DFT results

Q: What does r²SCAN ΔSCF on r²SCAN+rVV10 geometries give for a Si atom (in C3H9Si; bonded to 3 C, and to Si of the surface) of reacted SiMe3Cl (split into C3H9Si (on Si) and Cl (on Si)) on Si(111)-2×2 with adatoms plus rest atoms, clean (coverage 0.65 per nm²) (remark: not checked against measurements; the real surface's full reconstruction is left out; other products may be lower)?
A: The Si 2p3/2 binding energy shift relative to Si bonded to 3 C and one Cl in gas-phase SiMe3Cl is -2.30 eV, the initial-state part of the Si 2p3/2 shift relative to Si bonded to 3 C and Cl in gaseous SiMe3Cl is -0.24 eV and the final-state effect in the Si 2p3/2 core-level binding energy shift with respect to Si coordinated to 3 C and Cl in gas-phase TMCS is -2.06 eV.

Task: estimate the PBEsol ΔSCF on r²SCAN+rVV10 geometries result for a Si atom (in C4H12NSi; bonded to 2 H and N, and to 3 O of the surface) of the adsorbed product of the step O-H* + SiH2(NEt2)2 → O-SiH2(NEt2)* + HNEt2 on chlorinated α-Al2O3(0001), with 5.1 terminal Cl and 5.1 bridging OH per nm² (coverage 0.73 per nm²) (remark: not checked against measurements; the product may have lower forms).
Answer: Si 2p3/2 chemical shift relative to Si bonded to 2 H and 2 N in gaseous bis(diethylamino)silane 2.23 eV

Task: estimate the PBEsol ΔSCF on r²SCAN+rVV10 geometries result for a Si atom (in C3H9Si; bonded to 3 C, and to O of the surface) of reacted SiMe3Cl (split into C3H10OSi (with OH from the slab, with no bond to the surface) and Cl (on Ga)) on GaN(10-10) slab with each top Ga terminated by a single OH and each top N by a single H (coverage 1.01 per nm²) (remark: not checked against measurements; other products may be lower).
Answer: Si 2p3/2 binding energy shift relative to Si bonded to 3 C and one Cl in gas-phase SiMe3Cl -1.66 eV

Task: estimate the PBEsol ΔSCF on r²SCAN+rVV10 geometries result for a Si atom (bonded to 3 H and N) of intact adsorbed SiH3(NMe2) on Mo(110), with half a layer of O in threefold hollows (2×1) (coverage 0.89 per nm²) (remark: not checked against measurements; at best metastable, as a reacted form is lower).
Answer: core-level Si 2p3/2 binding-energy shift (relative to Si bonded to 3 H and N in gaseous SiH3(NMe2), after adding the adsorbate-free surface's work function) -0.86 eV

Task: estimate the PBEsol ΔSCF on r²SCAN+rVV10 geometries result for a Si atom (bonded to 2 H and 2 N) of intact adsorbed SiH2(NHtBu)2 on fluorinated monoclinic HfO2(-111) surface (18.3 F/nm²) (coverage 0.76 per nm²) (remark: not checked against measurements; the surface is metastable, as it has a lower form; a bond of the surface opens).
Answer: core-level Si 2p3/2 binding-energy shift (relative to Si bonded to 2 H and 2 N in gaseous SiH2(NHtBu)2) 0.54 eV

Q: What does PBEsol ΔSCF on r²SCAN+rVV10 geometries give for a Si atom (in C6H18N3Si; bonded to H and 3 N, and to N of the surface) of reacted SiH(NMe2)3 (split into C6H18N3Si (on N and Si) and H (on N)) on pristine β-Si3N4(0001) (coverage 0.67 per nm²) (remark: not checked against measurements; the surface is metastable, as it has a lower form; other products may be lower)?
A: The core-level Si 2p3/2 binding-energy shift relative to Si bonded to H and 3 N in gaseous SiH(NMe2)3 is 1.21 eV.

Q: What does RPBE ΔSCF on r²SCAN+rVV10 geometries give for a Si atom (in Cl3Si; bonded to 3 Cl, and to 3 Pd of the surface) of reacted Si2Cl6 (split into Cl3Si (on Pd), 2 × Cl (on Pd) and ClSi (on Pd)) on bare (111)-oriented palladium surface (coverage 0.95 per nm²) (remark: not checked against measurements; other products may be lower)?
A: The Si 2p3/2 binding energy shift with respect to Si bound to 3 Cl and another Si in gaseous Si2Cl6 (adsorbate-free surface's work function added) is -2.82 eV.

Task: estimate the r²SCAN ΔSCF on r²SCAN+rVV10 geometries result for a Si atom (bonded to 3 Cl and Si) of intact adsorbed Si2Cl6 on uncovered (100) face of Si0.5Ge0.5, reconstructed into asymmetric dimers with primitive (2×2) periodicity (coverage 0.82 per nm²) (remark: not checked against measurements; one random arrangement of the alloy; at best metastable, as a reacted form is lower).
Answer: Si 2p3/2 binding energy shift relative to Si bonded to 3 Cl and Si in gas-phase Si2Cl6 -2.34 eV, initial-state Si 2p3/2 CLS vs. Si with 3 Cl and one Si as nearest neighbors in Si2Cl6 vapor -0.56 eV and ΔBE_final-state(Si 2p3/2) vs. Si bonded to 3 Cl and Si in Si2Cl6(g) -1.78 eV